First-principles data

A Zn atom (neighbours O at 1.93, 1.93, 2.03 and 2.10 Å; nearest metal Ga at 2.74 Å; 2.23 Å from the defect) at an O vacancy (charge +1; the missing O was bonded to 2 In, 1 Ga and 1 Zn; nearest metals In at 1.9 Å, Zn at 2.2 Å, In at 2.4 Å, Ga at 2.6 Å and Ga at 3.7 Å) in a-In–Ga–Zn–O with cation ratio In:Ga:Zn = 2:3:1 was studied in HSE06 on r2SCAN geometries (remark: not checked against measurements; a learned potential made the glass; it may ionize in a larger cell; the isotropic part lacks core polarization; this form is never the stable one in HSE06), where its isotropic ⁶⁷Zn hyperfine coupling equals 24.9 MHz, its principal ⁶⁷Zn hyperfine value (smallest in size) equals 22.2 MHz, its principal ⁶⁷Zn hyperfine value (middle in size) equals 24.0 MHz and its principal ⁶⁷Zn hyperfine value (largest in size) equals 28.6 MHz.

the loss of one F atom from adsorbed SiH2F2 to the Mo(110) surface, leaving SiH2F* and F* was studied in non-spin-polarized r2SCAN+rVV10//rev-vdW-DF2 in VASP (remark: the same calculation in rev-vdW-DF2 missed its lab check; these minima needn't be the lowest), where its forward barrier from the local minimum just before the transition state equals 0.544 eV and its reverse barrier from the local minimum just after the transition state equals 0.538 eV.

the P–F bond-breaking reaction between [PH(O)2-F]⁻ and OH⁻ in aqueous medium (3 more waters included explicitly, 1 mol dm⁻³ etchant, proceeds directly with no adduct) was studied in B3LYP-D4/C-PCM (remark: this method missed its lab check; continuum solvation is poor at so high a charge), where its Gibbs energy rise at 25 °C (between the two points that set ωB97M-V's barrier) equals 84.0 kJ/mol.

Within ωB97M-V/SMD//B3LYP-D4 with 12 explicit outer waters and a learned potential's vibrations, the aqueous conversion of [Sr(H2O)9]²⁺ (capped square antiprismatic, singlet) to [Sr(H2O)7]²⁺ (capped trigonal prismatic, singlet) (balanced by liquid water) (remark: not checked against measurements; unsure by about 10 kJ/mol) is found to have a standard Gibbs energy change at 25 °C of 7.0 kJ/mol.

Within PBEsol, the band of the O-H stretch of hydrogen-bonded OH bonded to two Al (the 3rd highest in wavenumber of 4 such; one mode per cell) at the reacting site before the step O-H* + O-MoF5* → (O)2MoF4* + HF (earlier: MoF6 binds at O-H and loses F as HF) on hydroxylated α-Al2O3(0001) (15.3 bridging OH/nm²) (cell area 1.4 nm²) is found to have a mean length of the stretching bonds of 0.983 Å.

Within r2SCAN ΔSCF on r2SCAN+rVV10 geometries, a Cl atom (bonded to 3 Cu of the surface) of reacted MoOCl4 (split into Cl3MoO (on Cu) and Cl (on Cu)) on clean (111) surface of copper (adsorption density 1.14 nm⁻²) (remark: not checked against measurements; other products may be lower) is found to have a core-level Cl 2p3/2 binding-energy shift (relative to Cl bonded to Mo in gaseous MoOCl4, after adding the adsorbate-free surface's work function) of -2.73 eV, an initial-state part of the Cl 2p3/2 shift (relative to Cl bonded to Mo in gaseous MoOCl4, after adding the adsorbate-free surface's work function) of -0.30 eV and a final-state (screening) part of the Cl 2p3/2 shift (relative to Cl bonded to Mo in gaseous MoOCl4, after adding the adsorbate-free surface's work function) of -2.43 eV.

Within ωB97M-V/SMD//B3LYP-D4 with 12 explicit outer waters, the aqueous half-reaction [WO2Cl2(H2O)2] + H⁺ + e⁻ ⇌ [WOCl2(OH)(H2O)2] (remark: the method's mean absolute error on like measurements is 0.19 V) is found to have a standard reduction potential vs SHE of 0.33 V.

Within r2SCAN+rVV10, one Ru atom on free-standing monolayer 1T-PtSe2 with one Pt vacancy (remark: not checked against measurements; a trap on the path costs more to leave; from below, a trap on the path costs more to leave; assumes that the spin changes freely) is found to have a barrier to pass through the sheet from where it lands (from above) of 0.92 eV and a barrier to pass through the sheet from where it lands (from below) of 3.78 eV.